Calculated properties

Calculations on the aqueous cleavage of the B-O bond of BF2-OSi(OH)3 (a cluster model of borosilicate glass) by OH⁻ with N(CH3)4⁺ (microsolvated by 3 additional H2O, c(preassociated etchant) = 1 mol/L, associative path) with r²SCAN-D4/SMD//B3LYP-D4 (remark: this method missed its lab check; the change with temperature is unreliable) yield a base-10 logarithm of the per-bond Eyring rate in s⁻¹ at 80 °C and a pre-associated etchant concentration of 1 mol L⁻¹ of 0.1.
With PBE0-D3(BJ)/SMD//B3LYP-D4, we obtain for breaking of the molybdenum-oxygen (Mo-O) bond of the MoO3 model cluster MoO2(OH)-OMoO2OH by ethanedioic acid in water (pathway with the entering group first bound to the metal, at 1 M etchant with 3 more explicit waters) (remark: this method missed its lab check; the change with temperature is unreliable; rough, as its top isn't a saddle; the metal has fewer neighbors than in many solids, so may react far more easily than its film; the metal may hold too few waters; ωB97M-V's barriers on metals are below measured ones; forms with a further bridge, which can be much lower, were left out) a common logarithm of the transition-state theory (TST) rate per bond per second in 1 molar etchant at 80 °C of 5.3.
Calculations on the reaction of H3O⁺(aq) with the ZrO2 model cluster Zr(OH)3-OZr(OH)3 that hydrolyzes the Zr–O bond (no added explicit waters, c(etchant) = 1 mol dm⁻³, via hydrolysis) with LC-ωPBE-D3(BJ)/SMD//B3LYP-D4 (remark: this method missed its lab check; the change with temperature is unreliable; the metal has fewer neighbors than in many solids, so may react far more easily than its film; the metal may hold too few waters; with so few waters the barrier may be far off; ωB97M-V's barriers on metals are below measured ones; forms with a further bridge, which can be much lower, were left out) yield a common logarithm of the transition-state theory (TST) rate per bond per second in 1 molar etchant at 80 °C of 4.2 and a common logarithm of the transition-state theory (TST) rate per bond per second in 1 molar etchant at 160 °C of 5.8.
With PBE0-D3(BJ)/SMD//B3LYP-D4, we obtain for the aqueous cleavage of the Si-O bond of Si(OH)3-OSi(OH)3 (a cluster model of SiO2) by H3PO4 (no further explicit waters, etchant at 1 mol/L, associative path) (remark: this method missed its lab check; the change with temperature is unreliable) a common logarithm of the transition-state theory (TST) rate per bond per second in 1 molar etchant at 80 °C of 0.3 and a common logarithm of the transition-state theory (TST) rate per bond per second in 1 molar etchant at 160 °C of 0.9.
With PBE0-D3(BJ)/SMD//B3LYP-D4, we obtain for Ge-Ge bond cleavage in GeH(GeH3)(OH)-GeH3 (a cluster model of germanium) by NH2O⁻ in aqueous solution (plus 3 explicit H2O, etchant conc. 1 M, proceeding associatively) (remark: this method missed its lab check; the change with temperature is unreliable; ωB97M-V's barriers for Ge and SiGe are far above those from measured etch rates) a common logarithm of the transition-state theory (TST) rate per bond per second in 1 molar etchant at 80 °C of 0.6.
With LC-ωPBE-D3(BJ)/SMD//B3LYP-D4, we obtain for the breaking of the silicon-silicon bond in SiH(SiH3)(OH)-SiH3 (a molecular model of silicon) by the NH2O⁻ ion in water (plus 3 explicit H2O, etchant conc. 1 M, proceeding associatively) (remark: this method missed its lab check; the change with temperature is unreliable) a common logarithm of the transition-state theory (TST) rate per bond per second in 1 molar etchant at 80 °C of 5.9.
Calculations on the aqueous cleavage of the Sn-O bond of Sn(OH)3-OGa(OH)2(H2O) (a cluster model of an oxide of In, Ga, Zn or Sn, such as IGZO or ITO) by HF (3 further explicit waters, etchant at 1 mol/L, a path on which the metal first binds the new group) with ωB97M-V/C-PCM//B3LYP-D4 (remark: this method missed its lab check; the metal has fewer neighbors than in many solids, so may react far more easily than its film; the metal may hold too few waters; ωB97M-V's barriers on metals are below measured ones; forms with a further bridge, which can be much lower, were left out) yield a common logarithm of the transition-state theory (TST) rate per bond per second in 1 molar etchant at 25 °C of 2.3.
Calculations on the GaCl2(H2O)-AsH2 + Br2 reaction in water (Ga–As bond oxidation, cluster model of GaAs) (3 additional explicit water molecules, 1 M etchant, stepwise oxidation) with r²SCAN-D4/SMD//B3LYP-D4 (remark: this method missed its lab check; the change with temperature is unreliable; the metal has fewer neighbors than in many solids, so may react far more easily than its film; the metal may hold too few waters; ωB97M-V's barriers on metals are below measured ones) yield a common logarithm of the transition-state theory (TST) rate per bond per second in 1 molar etchant at 80 °C of 9.7.
Calculations on the oxidation of the Si–H bond in the silicon cluster model SiH2(SiH3)–H by aqueous H2SO5 (extra explicit H2O: 3, etchant: 1 M and preassociated, oxidation: single-step) with r²SCAN-D4/SMD//B3LYP-D4 (remark: this method missed its lab check; the change with temperature is unreliable; B3LYP-D4 and ωB97M-V disagree, so the saddle may be misplaced) yield a base-10 logarithm of the per-bond Eyring rate in s⁻¹ at 80 °C and a pre-associated etchant concentration of 1 mol L⁻¹ of 0.3 and a base-10 logarithm of the per-bond Eyring rate in s⁻¹ at 130 °C and a pre-associated etchant concentration of 1 mol L⁻¹ of 1.0.
Calculations on hydrolytic Si–N scission mediated by aqueous NH3 in a Si(OH)2F-NHSiH3 cluster representing silicon nitride (plus 3 explicit H2O, etchant conc. 1 M, proceeding associatively) with PBE0-D3(BJ)/SMD//B3LYP-D4 (remark: this method missed its lab check; the change with temperature is unreliable; ωB97M-V's Si-N barriers are far below those from measured etch rates) yield a common logarithm of the transition-state theory (TST) rate per bond per second in 1 molar etchant at 80 °C of 5.4.
With DLPNO-CCSD(T)/CBS//B3LYP-D4 plus ωB97M-V/SMD solvation, we obtain for the aqueous cleavage of the Si-O bond of SiF3-OSiH3 (a cluster model of SiO2) by water (1 further explicit water, in pure water, associative path) (remark: this method missed its lab check; the change with temperature is unreliable) a log10 of the reaction rate per bond in 1/s from the Eyring equation for pure water at 80 °C of 1.7 and a log10 of the reaction rate per bond in 1/s from the Eyring equation for pure water at 160 °C of 2.3.
With LC-ωPBE-D3(BJ)/SMD//B3LYP-D4, we obtain for water attack on cluster-modeled SiO2 (Si(OSiH3)2(OH)-OH) with Si-O bond rupture in aqueous solution (in neat water with 3 additional explicit waters, associative route) (remark: this method missed its lab check; the change with temperature is unreliable) a log10 of the reaction rate per bond in 1/s from the Eyring equation for pure water at 80 °C of -2.0 and a log10 of the reaction rate per bond in 1/s from the Eyring equation for pure water at 160 °C of -1.2.
Calculations on the breaking of the silicon-silicon bond in Si(SiH3)2(OH)-SiH3 (a molecular model of silicon) by NH3 under aqueous conditions (plus 3 explicit H2O, etchant conc. 1 M, proceeding associatively) with ωB97M-V/C-PCM//B3LYP-D4 (remark: this method missed its lab check; the change with temperature is unreliable; rough, as its top isn't a saddle) yield a common logarithm of the transition-state theory (TST) rate per bond per second in 1 molar etchant at 80 °C of -6.7.
Calculations on the aqueous cleavage of the Si-N bond of Si(CH2SiH3)(OH)2-NHSiH3 (a cluster model of SiCN) by HF with H3PO4 (3 further explicit waters, etchant at 1 mol/L, its parts already together, associative path) with r²SCAN-D4/SMD//B3LYP-D4 (remark: this method missed its lab check; the change with temperature is unreliable; ωB97M-V's Si-N barriers are far below those from measured etch rates) yield a base-10 logarithm of the per-bond Eyring rate in s⁻¹ at 80 °C and a pre-associated etchant concentration of 1 mol L⁻¹ of 5.3 and a base-10 logarithm of the per-bond Eyring rate in s⁻¹ at 160 °C and a pre-associated etchant concentration of 1 mol L⁻¹ of 4.6.
With PBE0-D3(BJ)/SMD//B3LYP-D4, we obtain for the cleavage of the Si–N bond by HF in water for the Si(OH)3-N(CH3)SiH3 cluster model of SiCN (plus 3 explicit H2O, etchant conc. 1 M, proceeding associatively) (remark: this method missed its lab check; the change with temperature is unreliable; ωB97M-V's Si-N barriers are far below those from measured etch rates) a common logarithm of the transition-state theory (TST) rate per bond per second in 1 molar etchant at 80 °C of 5.1.
With ωB97M-V/C-PCM//B3LYP-D4, we obtain for the wet-etch step hydrolysing the Ge-H bond of Ge(GeH3)3-H (Ge cluster model) with water and assisting H3PO4 (1 M etchant, +3 explicit H2O, direct reaction, no adduct formed) (remark: this method missed its lab check; the change with temperature is unreliable; ωB97M-V's barriers for Ge and SiGe are far above those from measured etch rates) a common logarithm of the transition-state theory (TST) rate per bond per second in 1 molar etchant at 80 °C of -14.5 and a common logarithm of the transition-state theory (TST) rate per bond per second in 1 molar etchant at 160 °C of -11.3.